Simulation summary

[DFT (PBEsol)] orthorhombic Ba2ZrTiO6 (space group Amm2), under biaxial strain of +1.5% in the (001) plane (remark: doubtful): hole mass (harmonic mean over directions) = 1.278 m_e
[rSCAN] monoclinic TiV3O8 (space group P2/m), under biaxial strain of -0.5% in the (001) plane: density of states within about 0.4 eV of the Fermi level = 0.395 states/eV per atom, spin polarisation near the Fermi level = 99.46 %, largest spin moment on one atom = 1.308 μB
[DFT (r2SCAN)] rhombohedral HfCoGe2Si2 (space group R3m): density of states within about 0.2 eV of the Fermi level = 0.252 states/eV per atom
[DFT (LDA)] cubic ordered Ta0.5Nb0.5Co2 (space group F-43m), ferromagnetic: net moment = 0.0 μB/atom